Computed values

formula & system & method & remark & result \\
\hline
polar orthorhombic (Pca21) HfO2 with Mn on 9.38% of the cation sites and compensating vacancies on 4.69% of the O sites & stress-free, one quasi-random Hf29Mn3O61 cell, single domain, axis 1 the long one and 3 along the polarization as counted from fluorite & r²SCAN+rVV10 & not checked against measurements; the polar phase is strongly distorted & d33,f piezo coefficient of a clamped thin film (c-axis direction) 1.81 pm/V \\
polar orthorhombic (Pca21) Hf0.5Zr0.5O2 with Ge on 6.25% of the cation sites & (001) film at -3% biaxial strain, one quasi-random Hf15Zr15Ge2O64 cell, single domain, axis 1 the long one and 3 along the polarization as counted from fluorite & DFT (LDA) & not checked against measurements; functionals disagree widely & substrate-clamped piezoelectric constant d$_{33}$,f in the out-of-plane direction -2.07 pm/V \\
polar Pca2₁ phase of ZrO$_2$ with 3.12 cat.% Sr and compensating vacancies on 1.56% of O sites & one Zr$_{31}$SrO$_{63}$ quasi-random supercell as a single-domain (111) film, equibiaxial strain of 0%, Voigt axes set with 1 on the long axis and 3 on the polarization vector counted from the fluorite structure & r²SCAN+rVV10 & not checked against measurements & substrate-clamped piezoelectric constant d$_{33}$,f in the out-of-plane direction -2.86 pm/V \\
wurtzite-type AlN with magnesium substituted on 16.7% and tantalum on 8.33% of the cation sites & (0001)-oriented film at +3% biaxial strain, single Al$_{36}$Mg$_8$Ta$_4$N$_{48}$ special quasirandom structure, monodomain & DFT-r2SCAN & the same calculation in r2SCAN+rVV10 missed its lab check & substrate-clamped piezoelectric constant d$_{33}$,f in the out-of-plane direction 13.31 pm/V \\
wurtzite GaN alloyed with La at 16.7% of the cation sites & (0001)-oriented film at -1% biaxial strain, single Ga$_{40}$La$_8$N$_{48}$ special quasirandom structure, monodomain & DFT-r2SCAN & the same calculation in r2SCAN+rVV10 missed its lab check & substrate-clamped piezoelectric constant d$_{33}$,f in the out-of-plane direction 2.40 pm/V \\
Pca2₁ Hf$_{0.5}$Zr$_{0.5}$O$_2$ with 18.8% Ti on the cation sites & zero stress, single Hf$_{13}$Zr$_{13}$Ti$_6$O$_{64}$ SQS, single domain, axis 1 ∥ long axis, axis 3 ∥ P (fluorite reference) & DFT-PBEsol & not checked against measurements & d33,f piezo coefficient of a clamped thin film (c-axis direction) -6.80 pm/V \\
wurtzite AlN alloyed with Gd at 16.7% of the cation sites & (0001)-oriented film at 0% biaxial strain, single Al$_{40}$Gd$_8$N$_{48}$ special quasirandom structure, monodomain & DFT-PBEsol & the same calculation in r2SCAN+rVV10 missed its lab check & substrate-clamped piezoelectric constant d$_{33}$,f in the out-of-plane direction 6.18 pm/V \\
Pca2₁ HfO$_2$ with Y on 6.25% and Nb on 6.25% of the cation sites & one Hf$_{28}$Y$_2$Nb$_2$O$_{64}$ quasi-random supercell as a single-domain (001) film, equibiaxial strain of -2%, Voigt axes set with 1 on the long axis and 3 on the polarization vector counted from the fluorite structure & DFT-PBEsol & not checked against measurements & substrate-clamped piezoelectric constant d$_{33}$,f in the out-of-plane direction -1.86 pm/V \\
orthorhombic Pca2₁ ZrO$_2$ & (101) film with ε$_{xx}$ = ε$_{yy}$ = 0% in the film plane, monodomain, index 1 for the long axis, index 3 for the polarization direction relative to fluorite & DFT-r2SCAN & not checked against measurements & substrate-clamped piezoelectric constant d$_{33}$,f in the out-of-plane direction -4.54 pm/V \\
polar Pca2₁ phase of ZrO$_2$ with 3.12 cat.% Mg and compensating vacancies on 1.56% of O sites & one Zr$_{31}$MgO$_{63}$ quasi-random supercell as a single-domain (111) film, equibiaxial strain of +2%, Voigt axes set with 1 on the long axis and 3 on the polarization vector counted from the fluorite structure & DFT-PBEsol & not checked against measurements & substrate-clamped piezoelectric constant d$_{33}$,f in the out-of-plane direction 1.51 pm/V \\
wurtzite GaN with Zn on 8.33% of the cation sites and Zr on 8.33% of the cation sites & (0001) film at 0% biaxial strain, one quasi-random Ga40Zn4Zr4N48 cell, single domain & r²SCAN+rVV10 & this method missed its lab check & substrate-clamped piezoelectric constant d$_{33}$,f in the out-of-plane direction 3.59 pm/V \\
Pca2₁ Hf$_{0.5}$Zr$_{0.5}$O$_2$ with 6.25% Si on the cation sites & one Hf$_{15}$Zr$_{15}$Si$_2$O$_{64}$ quasi-random supercell as a single-domain (111) film, equibiaxial strain of -1%, Voigt axes set with 1 on the long axis and 3 on the polarization vector counted from the fluorite structure & r²SCAN+rVV10 & not checked against measurements & substrate-clamped piezoelectric constant d$_{33}$,f in the out-of-plane direction -5.45 pm/V \\
wurtzite GaN with Y on 16.7% of the cation sites & (0001) film at 0% biaxial strain, one quasi-random Ga40Y8N48 cell, single domain & DFT-PBEsol & the same calculation in r2SCAN+rVV10 missed its lab check & substrate-clamped piezoelectric constant d$_{33}$,f in the out-of-plane direction 5.05 pm/V \\
wurtzite ZnO alloyed with Mg at 16.7% of the cation sites & (0001)-oriented film at +3% biaxial strain, single Zn$_{40}$Mg$_8$O$_{48}$ special quasirandom structure, monodomain & r²SCAN+rVV10 & this method missed its lab check & substrate-clamped piezoelectric constant d$_{33}$,f in the out-of-plane direction 14.45 pm/V \\
polar Pca2₁ phase of HfO$_2$ with 3.12 cat.% Mg and compensating vacancies on 1.56% of O sites & one Hf$_{31}$MgO$_{63}$ quasi-random supercell as a single-domain (111) film, equibiaxial strain of +2%, Voigt axes set with 1 on the long axis and 3 on the polarization vector counted from the fluorite structure & DFT-PBEsol & not checked against measurements & substrate-clamped piezoelectric constant d$_{33}$,f in the out-of-plane direction 0.06 pm/V \\
wurtzite Al$_{0.67}$Sc$_{0.33}$N alloyed with B at 16.7% of the cation sites & (0001)-oriented film at +1% biaxial strain, single Al$_{24}$Sc$_{16}$B$_8$N$_{48}$ special quasirandom structure, monodomain & DFT-PBEsol & the same calculation in r2SCAN+rVV10 missed its lab check & substrate-clamped piezoelectric constant d$_{33}$,f in the out-of-plane direction 18.06 pm/V \\